Simulation summary

r2SCAN+rVV10 run on non-crystalline C:H (31 at.% H, 1.988 g/cc) (remark: a learned potential made the glass) finished: harmonic heat capacity (100 K) = 0.191 J/(g K), harmonic heat capacity (150 K) = 0.358 J/(g K), harmonic heat capacity (200 K) = 0.538 J/(g K), harmonic heat capacity (250 K) = 0.722 J/(g K), harmonic heat capacity (300 K) = 0.905 J/(g K), harmonic heat capacity (400 K) = 1.24 J/(g K)
r2SCAN+rVV10 run on non-crystalline Si0.176C0.824:H (26 at.% H, 2.072 g/cc) (remark: a learned potential made the glass) finished: harmonic heat capacity (500 K) = 1.33 J/(g K), harmonic heat capacity (600 K) = 1.49 J/(g K)
DFT-r2SCAN run on a-Fe–Ni–B (81 at.% Fe, 7 at.% Ni and 12 at.% B) (remark: a learned potential made the glass) finished: harmonic heat capacity (500 K) = 0.470 J/(g K), harmonic heat capacity (600 K) = 0.477 J/(g K)
r2SCAN+rVV10 run on non-crystalline Ge–Sb–Te (18 at.% Ge, 19 at.% Sb and 63 at.% Te) (remark: a learned potential made the glass) finished: harmonic heat capacity (100 K) = 0.176 J/(g K), harmonic heat capacity (150 K) = 0.195 J/(g K), harmonic heat capacity (200 K) = 0.203 J/(g K), harmonic heat capacity (250 K) = 0.207 J/(g K), harmonic heat capacity (300 K) = 0.209 J/(g K), harmonic heat capacity (400 K) = 0.211 J/(g K)
DFT-r2SCAN run on a-Fe–Nb–Si (65 at.% Fe, 20 at.% Nb and 15 at.% Si) (remark: a learned potential made the glass; some cells are partly ordered) finished: harmonic heat capacity (500 K) = 0.408 J/(g K), harmonic heat capacity (600 K) = 0.412 J/(g K)
r2SCAN+rVV10 run on non-crystalline Ge–Si–S (21 at.% Ge, 18 at.% Si and 61 at.% S) (remark: a learned potential made the glass) finished: harmonic heat capacity (100 K) = 0.297 J/(g K), harmonic heat capacity (150 K) = 0.395 J/(g K), harmonic heat capacity (200 K) = 0.462 J/(g K), harmonic heat capacity (250 K) = 0.506 J/(g K), harmonic heat capacity (300 K) = 0.535 J/(g K), harmonic heat capacity (400 K) = 0.570 J/(g K)
r2SCAN+rVV10 run on non-crystalline YSiBAlOx (Y:Si:B:Al = 35:30:20:15) (remark: a learned potential made the glass) finished: harmonic heat capacity (500 K) = 0.748 J/(g K), harmonic heat capacity (600 K) = 0.790 J/(g K)
r2SCAN+rVV10 run on non-crystalline Ge–As–Te–S (15 at.% Ge, 29 at.% As, 10 at.% Te and 46 at.% S) (remark: a learned potential made the glass) finished: harmonic heat capacity (500 K) = 0.400 J/(g K), harmonic heat capacity (600 K) = 0.404 J/(g K)
r2SCAN+rVV10 run on amorphous Ti73Hf27 oxide (remark: a learned potential made the glass) finished: harmonic heat capacity (100 K) = 0.176 J/(g K), harmonic heat capacity (150 K) = 0.280 J/(g K), harmonic heat capacity (200 K) = 0.364 J/(g K), harmonic heat capacity (250 K) = 0.428 J/(g K), harmonic heat capacity (300 K) = 0.475 J/(g K), harmonic heat capacity (400 K) = 0.536 J/(g K)
r2SCAN+rVV10 run on amorphous Al50Hf39Sc11 oxynitride with 47% N (remark: a learned potential made the glass) finished: harmonic heat capacity (500 K) = 0.467 J/(g K), harmonic heat capacity (600 K) = 0.488 J/(g K)
r2SCAN+rVV10 run on non-crystalline Si–Sb–Te–Se (13 at.% Si, 20 at.% Sb, 35 at.% Te and 32 at.% Se) (remark: a learned potential made the glass) finished: harmonic heat capacity (100 K) = 0.185 J/(g K), harmonic heat capacity (150 K) = 0.213 J/(g K), harmonic heat capacity (200 K) = 0.227 J/(g K), harmonic heat capacity (250 K) = 0.235 J/(g K), harmonic heat capacity (300 K) = 0.241 J/(g K), harmonic heat capacity (400 K) = 0.246 J/(g K)
r2SCAN+rVV10 run on non-crystalline As–Se (13 at.% As and 87 at.% Se) (remark: a learned potential made the glass) finished: harmonic heat capacity (100 K) = 0.230 J/(g K), harmonic heat capacity (150 K) = 0.269 J/(g K), harmonic heat capacity (200 K) = 0.287 J/(g K), harmonic heat capacity (250 K) = 0.297 J/(g K), harmonic heat capacity (300 K) = 0.303 J/(g K), harmonic heat capacity (400 K) = 0.310 J/(g K)
r2SCAN+rVV10 run on non-crystalline BSiPOx (B:Si:P = 53:41:6) (remark: a learned potential made the glass; the cells have voids) finished: harmonic heat capacity (100 K) = 0.303 J/(g K), harmonic heat capacity (150 K) = 0.451 J/(g K), harmonic heat capacity (200 K) = 0.582 J/(g K), harmonic heat capacity (250 K) = 0.696 J/(g K), harmonic heat capacity (300 K) = 0.796 J/(g K), harmonic heat capacity (400 K) = 0.956 J/(g K)
r2SCAN+rVV10 run on amorphous Ge18Ga14Se68 (remark: a learned potential made the glass) finished: harmonic heat capacity (100 K) = 0.219 J/(g K), harmonic heat capacity (150 K) = 0.265 J/(g K), harmonic heat capacity (200 K) = 0.288 J/(g K), harmonic heat capacity (250 K) = 0.300 J/(g K), harmonic heat capacity (300 K) = 0.307 J/(g K), harmonic heat capacity (400 K) = 0.315 J/(g K)
r2SCAN+rVV10 run on amorphous In68Mg18Al14 oxide (remark: a learned potential made the glass) finished: harmonic heat capacity (500 K) = 0.497 J/(g K), harmonic heat capacity (600 K) = 0.513 J/(g K)
r2SCAN+rVV10 run on non-crystalline SiKBOx (Si:K:B = 54:30:16) (remark: a learned potential made the glass) finished: harmonic heat capacity (500 K) = 0.948 J/(g K), harmonic heat capacity (600 K) = 1.00 J/(g K)